Simulation summary

At the DFT (r2SCAN) level, the Ca-Ag-Al compound CaAg₅Al₇ (space group Imm2) shows a reflectance at a wavelength of 450 nm of 68 %, a reflectance at a wavelength of 550 nm of 66 %, a reflectance at a wavelength of 633 nm of 66 % and a reflectance at a wavelength of 650 nm of 66 %.
According to r²SCAN+rVV10, rubidium lithium antimonide (Rb₅LiSb₂) (space group P6₃/mmc) has a VB1–VB2 splitting of 0.00 eV.
At the DFT (r2SCAN) level, the Ti-Ir compound Ti₃Ir (space group Fm3̄m) shows a highest spin moment in any atom-centred sphere of 1.33 μB.
At the DFT (r2SCAN) level, La5N4F (space group Immm) shows a B0 of 116 GPa.
According to DFT (r2SCAN), W₂CrTeO₁₂ (space group P1) has a conduction-band effective mass at 10° to the b direction of 2.2 m_e, an effective mass mn* for electrons 10° away from the a axis of 3.9 m_e and an electron effective mass along a direction 7° from the reciprocal axis c* of 18 m_e.
At the DFT (r2SCAN) level, NiBe (space group Pm-3m) shows an elastic constant C11 of 225 GPa, an elastic constant C12 of 186 GPa and an elastic constant C44 of 155 GPa.
According to DFT (r2SCAN), the Ta-Nb-Rh compound Ta₂NbRh (space group P4₂/mmc) has a mean imaginary part of the interband dielectric function from 800 to 2500 nm of 59.
According to DFT (r2SCAN), the Ta-Co-Pd compound TaCoPd (space group Cmcm) has an electronic density of states N(EF) with SO coupling of 0.45 per eV per atom.
According to DFT (r2SCAN), palladium copper phosphide (Pd₆Cu₅P) (space group Immm) has a reflectance at a wavelength of 450 nm of 51 %, a reflectance at a wavelength of 550 nm of 59 %, a reflectance at a wavelength of 633 nm of 63 % and a reflectance at a wavelength of 650 nm of 63 %.
According to DFT (r2SCAN), the Mg-Pd-Ag compound Mg₂Pd₃Ag₂ (space group R3̄m) has a volume per atom of 17.0 Å^3/atom.
At the r²SCAN+rVV10 level, lithium actinium plutonium telluride (LiAcPuTe₃) (space group P2₁/m) shows a Te 5s orbital occupancy per atom of 1.6, a DOS-weighted average of E − E_VBM over occupied Te 5s states of -11.72 eV, a Te 5p orbital occupancy per atom of 4.5 and a DOS-weighted average of E − E_VBM over occupied Te 5p states of -3.37 eV.
At the r²SCAN+rVV10 level, TcSbO2F8 (space group P21/c) shows a D_calc of 4.01 g cm⁻³.
At the r²SCAN shifted to the HSE06 gap level, MnCu₂GeTe₂S₂ (space group Fmm2) shows a real part of the refractive index for E ∥ a at 589 nm of 2.96, a nb(589 nm) of 3.39 and a RI at 589 nm (along c) of 3.44.
At the DFT (r2SCAN) level, the Ag-Zn-Ga compound AgZn₄Ga₅ (space group C2/m) shows a reflectance at a wavelength of 450 nm of 84 %, a reflectance at a wavelength of 550 nm of 84 %, a reflectance at a wavelength of 633 nm of 84 % and a reflectance at a wavelength of 650 nm of 84 %.
At the DFT (r2SCAN) level, ZrSnB₂O₆ (space group R3̄) shows an electron density-of-states effective mass of 3.8 m_e, an effective DOS Nc (T = 300 K) of 1.9e+20 cm⁻³, an energy separation between the two lowest conduction bands of 0.11 eV, a valence-band hole effective mass of 1.7 m_e, a density of states effective mass of holes of 5.4 m_e and an effective density of states at the valence band edge at 300 K of 3.1e+20 cm⁻³.
According to DFT (r2SCAN), GdRhSi (space group Pnma) has a heat of formation of -1.03 eV atom⁻¹.
At the DFT (r2SCAN) level, the Fe-Pt-Cu compound Fe₄Pt₅Cu (space group P4/mmm) shows a real part of the relative permittivity at 633 nm of 0.01 and an ε″(633 nm) of 27.
At the DFT (r2SCAN) level, the Sc-Ni-Zn compound Sc₄Ni₂Zn (space group R3̄m) shows a Sc–Ni nearest-neighbor distance of 2.68 Å and a Sc–Zn nearest-neighbor distance of 2.81 Å.
According to DFT (r2SCAN), the Sr-Ag-Sn compound Sr₂Ag₃Sn₂ (space group C2/m) has an unscreened plasma frequency of 3.67 eV, an rms band velocity at the Fermi level of 7.60 ×10⁵ m/s, a product of resistivity and mean free path of 29.5 ×10⁻¹⁶ Ω m², a min. plasma freq. of 2.38 eV, an ωp,max of 4.46 eV and a ρλ product along the best axis of 19.7 ×10⁻¹⁶ Ω m².
According to DFT (r2SCAN), titanium vanadium aluminum carbide (Ti₄V₂Al₃C₃) (space group C2/c) has a heat of formation of -0.73 eV atom⁻¹.
According to DFT (r2SCAN), Cs2NaCrH6 (space group P-3m1) has a mean net atomic charge of Cs from Bader analysis of 0.81 e, a mean net atomic charge of Na from Bader analysis of 0.83 e, a mean net atomic charge of Cr from Bader analysis of 1.23 e and a mean net atomic charge of H from Bader analysis of -0.61 e.
At the DFT (r2SCAN) level, sodium scandium indium selenide (Na₃Sc₂InSe₆) (space group C2/m) shows an electron density-of-states effective mass of 1.6 m_e, an effective DOS Nc (T = 300 K) of 5.1e+19 cm⁻³, an energy separation between the two lowest conduction bands of 0.76 eV, a valence-band hole effective mass of 0.90 m_e, a density of states effective mass of holes of 1.9 m_e and an effective density of states at the valence band edge at 300 K of 6.5e+19 cm⁻³.
At the DFT (r2SCAN) level, scandium molybdenum ruthenium boride (Sc₂MoRu₅B₂) (space group P4/mbm) shows a mean net atomic charge of Sc from Bader analysis of 1.60 e, a mean net atomic charge of Mo from Bader analysis of 0.64 e, a mean net atomic charge of Ru from Bader analysis of -0.63 e and a mean net atomic charge of B from Bader analysis of -0.34 e.
At the DFT (r2SCAN) level, the Sc-Mn-Ga compound Sc₃Mn₂Ga₉ (space group Immm) shows a main component Vzz of the EFG tensor at Mn of -2.18 ×10²¹ V/m², a manganese electric field gradient (EFG) asymmetry parameter of 0.53, an absolute value of the nuclear quadrupole coupling constant of manganese of 17.4 MHz and a Mn NQR frequency ν_NQR (highest line) of 4.98 MHz.
According to DFT (r2SCAN), strontium palladium aluminum germanide (Sr₂Pd₄AlGe₃) (space group P4̄m2) has a CIELAB lightness of 86, a CIE a* of -3, a CIELAB b* of 14 and a C*ab of 14.
At the r²SCAN+U level, magnesium iron aluminum oxide (Mg₃₀FeAlO₃₂) (space group P4/mmm) shows a volume per atom of 9.3 Å^3/atom.
According to DFT (r2SCAN), Y2MgRu2 (space group C2/c) has a DOS at the Fermi level of 0.66 per eV per atom.
At the DFT (r2SCAN) level, K4PuO6 (space group R-3c) shows a Pu–O nearest-neighbor distance of 1.97 Å and a K–O nearest-neighbor distance of 2.66 Å.
At the DFT (r2SCAN) level, the Sc-Zr-Ni compound Sc₄ZrNi (space group P4/mmm) shows a CIELAB lightness of 74, a CIE a* of 2, a CIELAB b* of 4 and a C*ab of 4.
According to DFT (r2SCAN), the La-Rh-Pd compound La₄Rh₂Pd (space group I4̄2d) has a Pd 4d orbital occupancy per atom of 9.2 and a centre of gravity of the occupied Pd 4d states with respect to the Fermi energy of -3.55 eV.
At the r²SCAN+U+rVV10 level, NiRb₄SbCl₁₂ (space group Cmmm) shows a heat of formation of -1.50 eV atom⁻¹.
At the DFT (r2SCAN) level, SiO₂ (silicon(IV) oxide) (space group P1̄) shows a Si 3p orbital occupancy per atom of 0.9, a DOS-weighted average of E − E_VBM over occupied Si 3p states of -4.51 eV, an O 2p orbital occupancy per atom of 5.2 and a DOS-weighted average of E − E_VBM over occupied O 2p states of -2.65 eV.